## hydroxylated α-cristobalite SiO$_{2}$(101) (single silanols, 4.9 OH/nm²), C atom (bonded to 3 C and Sr; one of 10 alike) of intact adsorbed Sr(C5Me5)2, θ = 0.61 nm⁻²
PBEsol ΔSCF on r2SCAN+rVV10 geometries results
remark: its lab check passed, but had no case like this; at best metastable, as a reacted form is lower
core-level C 1s binding energy (from the vacuum level of the adsorbate-free surface, calibrated to one measured line): 288.26 eV

## elementary reaction cyclo[CH(SiI$_{2}$)CHCHCHCH]_ads → cyclo[CH(SiI)CHCHCHCH]_ads + I_ads over Si/Ti-terminated C54-type TiSi$_{2}$(131) (axis setting a < b < c)
rev-vdW-DF2 results
remark: not checked against measurements
reaction energy (each species adsorbed separately): -0.65 eV

## bare NiSi (010) substrate (Pnma axes, b < a, c), surface Ni atom (bonded to 6 Si, and to Ti of the adsorbate; 1.4 Å below the adsorbate-free surface's top heavy atom) beside intact adsorbed Ti(OMe)4, θ = 0.89 nm⁻²
PBEsol ΔSCF on r2SCAN+rVV10 geometries results
remark: its lab check passed, but had no case like this; the thin slab distorts; the surface is metastable, as it has a lower form; partly dissociated, with a bond stretched by over 18%
core-level Ni 2p3/2 binding-energy shift (relative to the substrate's own line): -0.24 eV

## hydroxylated anatase TiO2(001), with 4.7 terminal OH per nm², reaction O-H* + MgCp2 → O-Mg(C5H5)* + CpH (first ligand exchange), 1.28 nm² cell
r2SCAN+rVV10 results
remark: not checked against measurements; a structure isn't fully relaxed
adsorption energy before reaction (negative if bound): -0.98 eV

## InAl7N8 in Cm, Pd on Al's site, an ordered alloy, on the 2a site with 4 N neighbours at a mean 1.91 Å
r2SCAN with HSE06 band edges results
remark: less sure for a partly filled d or f shell; a charge may not be stable; the host's gap may be too narrow
transition level above valence band (+2/+1): 0.25 eV
transition level below conduction band (+2/+1): 4.28 eV

## uncoated rutile-phase SnO$_{2}$(110), ordered monolayer of the phosphonic acid C11H23O3P (R-PO(OH)2 → RPO3H* + H*, R = undec-10-enyl, H* on a surface anion), packing density 4.66 molecules/nm², 2 per supercell
BEEF-vdW on rev-vdW-DF2 geometries results
remark: this kind of calculation missed its lab check; sensitive to the slab's thickness; such changes were mostly too negative; not every molecule is bonded to the surface; protons moved, so the layer isn't quite the equation's product
change in work function on coating (the step in the vacuum level, with no band bending): -1.71 eV

## β-Si$_{3}$N$_{4}$(0001) surface terminated with 6.0 NH$_{2}$ and 6.0 NH per nm², band of the rock of CH3 bonded to C (mixed with the rock of CH3 bonded to N; one mode per cell) at the reacting site after the step N-Hf(NH2)(NEtMe)2* + NH3 → N-Hf(NH2)2(NEtMe)* + HNEtMe (earlier: Hf(NEtMe)4 binds at N-H and loses NEtMe as HNEtMe, then NH3 replaces the grafted group's NEtMe with NH2, releasing HNEtMe), cell covering 1.5 square nanometres
r2SCAN+rVV10 results
remark: not checked against measurements; the product may have lower forms
infrared intensity (per cell, field normal to the surface): 0.1 km/mol

## alpha-alumina, point defect Cr$_\text{Al}$, charge +1, spin 1, about C1 symmetry, nucleus: Cr with 6 O at 1.84 to 1.96 Å, part of the defect and with the most spin
r2SCAN on HSE06 geometries results
net spin on the atom (in its Voronoi cell): 1.941 electrons

## near-interfacial V_O in an amorphous Al$_{2}$O$_{3}$/SiO$_{2}$ bilayer, both layers amorphous, 2.1 Å into the amorphous Al2O3 from interface 1, total charge +2, reaction: H in the O vacancy + H on a nearby anion → the vacancy + H2
r2SCAN + harmonic transition-state theory results
remark: one path at one site in one model; an end point may not be fully relaxed; may include a change elsewhere in the stack; the reactants have a lower arrangement; only H's modes are counted; no tunnelling; not checked against measurements
kinetic isotope effect on the forward rate, hydrogen over deuterium (at 125 °C): 4.0
kinetic isotope effect on the forward rate, hydrogen over deuterium (at 400 °C): 2.4

## reaction ScCp2Cl* → ScCp2* + Cl* on Al/Sc-terminated Al3Sc(111) precovered with 6.9 Cl per nm², 2.03 nm² of surface per periodic cell
r2SCAN+rVV10//rev-vdW-DF2 results
remark: the same calculation in rev-vdW-DF2 missed its lab check on clean surfaces' barriers; the barrier may be too high, as the path starts above the reactants' lowest state; any barrier to entering the layer is left out
energy of the transition state relative to the gas-phase reactant: -0.43 eV

## clean Si(001)-(2×1) surface, band of the Ge-O stretch of OH bonded to Ge (one mode per cell) at the reacting site after the step H2O(g) → OH* + H* (at neighbouring atoms of two dimers in one row (bare Ge and bare Ge)), cell covering 2.4 square nanometres
PBEsol results
remark: the product may have lower forms
harmonic wavenumber: 622 cm-1

## germanium, B$_\text{Ge}$–Li$_\text{i}$ pair, at the measured lattice, charge 0, C3v symmetry, local vibrational mode: the 2nd highest of 4, 2-fold degenerate
r2SCAN results
remark: may depend on the cell's size and k-points
share of the mode's kinetic energy (on the defect's B): 0.93
share of the mode's kinetic energy (on a Ge 2.20 Å from the defect's B, the highest in share of 3 such): 0.02
share of the mode's kinetic energy (on a Ge 2.20 Å from the defect's B, the 2nd highest in share of 3 such): 0.02
share of the mode's kinetic energy (on a Ge 2.20 Å from the defect's B, the 3rd highest in share of 3 such): 0.02

## Co-segregated Mo(110)/3C-SiC(111) coincidence interface, Si-terminated, one solute per 0.84 nm² of interface, lattice-matched at 6:5 surface cells with a 19.5° twist, mismatch strain of 2.3% and 0.2% taken up by SiC
PBEsol results
remark: the same calculation in r2SCAN missed its lab check; an idealized interface, with no sites tried inside the SiC; includes a transfer of charge that parted faces wouldn't have
Rice-Wang change in the work of separation per solute atom (negative if embrittling) (solute on the SiC fracture surface): 0.19 eV

## bare Al(111) slab, Cl atom (in BCl2; bonded to B) of the adsorbed product of the step BCl3 → BCl2* + Cl*, θ = 0.91 nm⁻²
PBEsol ΔSCF on r2SCAN+rVV10 geometries results
remark: its lab check passed, but had no case like this; the product may have lower forms
core-level Cl 2p3/2 binding energy (from the Fermi level, calibrated to one measured line): 199.01 eV

## PdSi in Pnma, added Si atom, having taken the site of one Pd, which it pushed off
LAK + defect scattering theory results
remark: not checked against measurements; less reliable, as a host atom has left its site
residual resistivity in the dilute limit (averaged over directions): 38.9 μΩ cm per at.%

## MgZnO2 (Pmc21) with Si on 3.12% of the Zn sites (6.6×10²⁰ cm⁻³), ordered alloy, periodic array of neutral dopants, at the undoped r2SCAN lattice, no spin-orbit coupling
LAK on r2SCAN geometries results
remark: not checked against measurements
Fermi level above the conduction band edge (undoped host with as many electrons in rigid bands): 1.084 eV
density of states at the Fermi level (undoped host with as many electrons in rigid bands): 2.3e+21 per eV per cm³

## the first transition state in the aqueous cleavage of the Si-N bond of Si(OH)F2-NHSiH3 (a cluster model of silicon nitride) by HF with H3PO4, 3 further explicit waters, etchant at 1 mol/L, its parts already together, associative path; at this point: Si-F forms
ωB97M-V/SMD//B3LYP-D4 results
Si-N Wiberg bond order (bond to the leaving group): 0.76
intrinsic atomic orbital charge on the central Si: 1.98 e
intrinsic atomic orbital charge on the leaving N: -1.18 e
Si-F Wiberg bond order (forming bond): 0.16

## La,Ta-codoped polar orthorhombic HfO$_{2}$ (Pca2₁) with 6.25% La and 6.25% Ta on the cation sites, epitaxially strained to the (001) plane of the polar phase at 0% biaxial strain, in its own lowest-energy orientation, single Hf$_{28}$La$_{2}$Ta$_{2}$O$_{64}$ SQS
LDA results
remark: not checked against measurements
energy relative to the polar Pca21 film: 0.0 meV per formula unit

## luzonite-type Ga$_{0.75}$Al$_{0.25}$As, point defect Si$_\text{i}$, chemically ordered alloy
DD-RSH-CAM results
remark: a charge may not be stable; a lower state may be missing; a further charge may be stable; this method missed its lab check
lowest stable charge: -2 e

## reaction Rh(Me-amd)(CO)2(g) → Rh(s) + CH3NC(CH3)NCH2(g) + 2 CO(g) + 1/2 H2(g), Me-amd: N,N'-dimethylacetamidinate
optB88-vdW//rev-vdW-DF2 results
remark: this method missed its lab check, putting depositions too far uphill
electronic reaction energy: 2.44 eV
reaction free energy with each gas at 1 bar (200 °C): 0.52 eV
reaction free energy with each gas at 1 bar (300 °C): 0.17 eV
reaction free energy with each gas at 1 bar (400 °C): -0.17 eV

## amorphous oxide with a metal composition of In:Ga:Zn = 10:1:1, O atom (bonded to 2 In and 1 Zn; 3.99 Å from the defect) at an O vacancy holding one H (charge -1; as H on metal; the missing O was bonded to 4 In; nearest metals In at 1.7 Å, In at 1.9 Å, In at 2.6 Å, In at 2.6 Å and In at 4.0 Å)
LAK on r2SCAN geometries results
remark: such values missed their lab check; a learned potential made the glass; it may ionize in a larger cell; metals trap two of the electrons, and in HSE06 such forms are almost never as stable as charge +1
quadrupole coupling C_Q of ¹⁷O: 2.67 MHz

## boron carbide in No. 8, point defect Pd$_\text{i}$
r2SCAN with HSE06 band edges results
remark: a lower state may be missing; less sure for a partly filled d or f shell; an unsure finite-size correction; the host's gap may be too narrow
transition level above valence band (+2/+1): 0.32 eV
transition level below conduction band (+2/+1): 3.47 eV

## regular Al–O bond, near-interface, Al$_{2}$O$_{3}$ on InAs(001) with In termination, 2.4 Å into the amorphous Al2O3 from interface 1, the upper cation-terminated (001) face of InAs against Al2O3, total charge 0, reaction: among the atoms of Al-O + H2, a step that breaks O-Al, O-Al, Al-O, Al-O, Al-O, Al-O and H-H and forms In-H, Al-O, Al-O, O-Al and O-H
r2SCAN results
remark: one path at one site in one model; not checked against measurements
energy of the initial state relative to the neutral site alone and H2 in the gas: 0.44 eV
energy of the final state relative to the neutral site alone and H2 in the gas: 0.60 eV

## purple plague in No. 225, vacancy-mediated migration of lanthanum, on the Al sublattice, in a pair with one Al vacancy
optB86b-vdW on r2SCAN geometries results
remark: the same calculation in r2SCAN missed its lab check; an upper bound
activation energy of diffusion at a fixed vacancy concentration: -0.53 eV

## MnP-type RhSi(011) slab in which one Rh atom 0.8 Å below the Si-terminated surface is replaced by Nb, unit cell with b < a < c
rev-vdW-DF2 results
height of Nb above the clean surface's top atoms: -0.50 Å
displacement of Nb from the lattice site: 0.32 Å
distance from Nb to the nearest Si: 2.50 Å
distance from Nb to the nearest Rh: 2.69 Å
Bader charge of Nb: 0.99 e
largest displacement of a host atom: 0.30 Å

## heavily Pb-doped Si$_{3}$Ge (P-4m2) with 1.04% substitution on the Si sublattice (3.8×10²⁰ cm⁻³), chemically ordered alloy, neutral supercell dopants, site coordinated by 2 Si + 2 Ge, host r2SCAN lattice constants, mm2 site symmetry, SOC neglected
LAK on r2SCAN geometries results
remark: not checked against measurements; another form is close in energy, and other methods may prefer it
shift of the valence band edge on doping (aligned at the host's cores): 0.047 eV
spectral weight kept by the valence band edge: 95 %
share of the valence band edge on Pb: 3.4 %
shift of the conduction band edge on doping (aligned at the host's cores): 0.002 eV
spectral weight kept by the conduction band edge: 99 %
share of the conduction band edge on Pb: 0.5 %

## amorphous oxide with a metal composition of In:Ga:Zn = 1:4:1, O atom (bonded to 1 In, 1 Ga and 2 Zn at 1.96 to 2.17 Å), sample 7, generated by quenching, no defect introduced
LAK on r2SCAN geometries results
remark: such values missed their lab check; a learned potential made the glass
quadrupole coupling C_Q of ¹⁷O: 2.13 MHz

## hafnium disilicide in No. 63, freestanding 1.54-nm-diameter nanowire oriented along the [001] direction, Hf$_{14}$Si$_{28}$ per period, 42 atoms in total
RPBE on rescaled r2SCAN geometries results
remark: partly reconstructed from the ideal cut
density of states at the Fermi level: 0.305 states/(eV atom)

## amorphous InGaO_x (In/Ga = 2/1), O atom (bonded to 3 In and 1 Ga; 2.67 Å from the defect) at an O vacancy (charge 0; the missing O was bonded to 4 In; nearest metals In at 1.8 Å, In at 1.9 Å, In at 2.4 Å, In at 2.5 Å and Ga at 3.5 Å)
r2SCAN results
remark: such values missed their lab check; a learned potential made the glass
quadrupole coupling C_Q of ¹⁷O: 2.21 MHz
field-gradient asymmetry η: 0.81

## ordered Hf$_{0.5}$Zr$_{0.5}$O$_{2}$ in No. 7, W$_\text{Hf}$–H$_\text{i}$ pair, polar orthorhombic phase, Hf and Zr in alternate (001) planes, charge -1, spin 1, about C1 symmetry, nucleus: Zr with 7 O at 2.04 to 2.26 Å, 3.41 Å from the atom with the most spin
PBEsol on HSE06 geometries results
remark: not checked against measurements
quadrupole coupling eQVzz/h of ⁹¹Zr: 22.5 MHz

## the reaction CH3OH* → CH2OH* + H* on Ru(10-15) precovered with 1.2 dmbd per nm², 1.69 nm² cell, dmbd: 2,3-dimethylbutadiene
harmonic transition-state theory on optB88-vdW//rev-vdW-DF2 results
remark: the same calculation in rev-vdW-DF2 missed its lab check on clean surfaces' barriers
log10 of the forward rate constant in s⁻¹ (200 °C): 8.2
log10 of the forward rate constant in s⁻¹ (300 °C): 8.8
log10 of the forward rate constant in s⁻¹ (400 °C): 9.2
log10 of the backward rate constant in s⁻¹ (300 °C, per site at unit coverages): 4.4

## SiH2(NHtBu)2 adsorbed on bare GaAs(110), coverage 0.55 per nm², intact
ωB97M-V//r2SCAN+rVV10 results
remark: the same calculation in r2SCAN+rVV10 missed its lab check
adsorption energy (negative if bound): -1.34 eV